DFT results

tin oxide (SnO₂) (P3₁21), ε_biax = -0.5% in the (101̄0) plane by PBE -> strain energy per atom 0.063 meV atom⁻¹, mean biaxial stress (tension positive) -0.148 GPa
Ca₅As₃H (P6₃/mcm), ε_biax = +2% in the (0001) plane by MACE-MPA-0+D3(BJ) (machine-learned potential) -> strain energy per atom 7.869 meV atom⁻¹, mean biaxial stress (tension positive) 2.742 GPa
KLaC₂O₆ (Cm), ε_biax = -1.5% in the (001) plane by PET-MAD-S 1.6 (machine-learned potential) -> strain energy per atom 1.802 meV atom⁻¹, mean biaxial stress (tension positive) -1.412 GPa
rutile GeO₂, under uniaxial strain of +2% in the [100] direction, other dimensions fixed by PBEsol+D3(BJ) -> strain energy per atom 3.533 meV atom⁻¹, uniaxial tensile stress (negative in compression) 5.969 GPa